Computed values

Calculations on a (11-20) slab of Sn3In3Au3Pd [P3m1, #156] (4.4 Å thick) with PBEsol yield a density of states N(E) averaged over approximately EF ± 0.2 eV of 0.597 states/eV per atom.

Calculations on a (1 1 0) slab of W4VTa [P4/mmm, #123] (6.7 Å thick) with r2SCAN+SOC yield a density of states N(E) averaged over approximately EF ± 0.2 eV of 0.883 states/eV per atom.

Calculations on PdPt2Ca4 [R-3m, #166] with r²SCAN yield a density of states N(E) averaged over approximately EF ± 0.2 eV of 0.294 states/eV per atom.

Calculations on the (11-20) surface of Nb2AuC [R3m] (6.2 Å film) with HSE06 yield a density of states N(E) averaged over approximately EF ± 0.2 eV of 0.362 states/eV per atom.

With PBEsol, we obtain for the (010) surface of BaSrGe2 [Pmc21] (12.5 Å film) a density of states N(E) averaged over approximately EF ± 0.2 eV of 0.703 states/eV per atom.

Calculations on a (10-10) slab of Ga3NiRh2Hf3 [P-62m, #189] (18.4 Å thick) with PBEsol yield a density of states N(E) averaged over approximately EF ± 0.2 eV of 0.599 states/eV per atom.

With HSEsol, we obtain for a (0 1 0) slab of orthorhombic SnTi3 (15.6 Å thick) a density of states N(E) averaged over approximately EF ± 0.2 eV of 0.699 states/eV per atom.

Calculations on Zn5Ag4 [I4/mmm, #139] with LDA yield a density of states N(E) averaged over approximately EF ± 0.2 eV of 0.242 states/eV per atom.

Calculations on the (110) surface of Ir3ZnGa2 [P4/mmm] (4.3 Å film) with HSE06 yield a density of states N(E) averaged over approximately EF ± 0.2 eV of 0.500 states/eV per atom.

Calculations on a (0 1 0) slab of MoW2Ta [Immm, #71] (4.5 Å thick) with PBEsol yield a density of states N(E) averaged over approximately EF ± 0.2 eV of 1.280 states/eV per atom.

Calculations on TaSiP [P4/nmm] with PBEsol yield a density of states N(E) averaged over approximately EF ± 0.2 eV of 0.229 states/eV per atom, an isotropic shear modulus μ (Hill approximation) of 112.0 GPa, a Hill-averaged Young's modulus of 280.8 GPa, a C11 of 330.6 GPa, a C12 of 119.2 GPa and a C13 of 96.27 GPa.

With HISS, we obtain for a (0 1 0) slab of Sn4Au4Cu3Ag [C2/m, #12] (13.1 Å thick) (remark: doubtful: the k-mesh, or the interpolation on it, may be too coarse) a density of states N(E) averaged over approximately EF ± 0.2 eV of 0.365 states/eV per atom.

Calculations on a (1 0 0) slab of AlZn2Cu [I4/mmm, #139] (5.6 Å thick) with HSE06 (remark: doubtful) yield a density of states N(E) averaged over approximately EF ± 0.2 eV of 0.291 states/eV per atom.

With PBEsol, we obtain for a (10-10) slab of AlNiZr [P-62m, #189] (11.8 Å thick) a density of states N(E) averaged over approximately EF ± 0.2 eV of 0.696 states/eV per atom.

With HSE06, we obtain for AlScGe [I4/mmm, #139] a density of states N(E) averaged over approximately EF ± 0.2 eV of 0.314 states/eV per atom.

Calculations on a (0 0 1) slab of Co3FeGe [Cmcm, #63] (7.9 Å thick) with r²SCAN yield a density of states N(E) averaged over approximately EF ± 0.2 eV of 0.568 states/eV per atom, a spin polarization near EF of -32.13 % and a maximum local spin moment of 3.204 μB.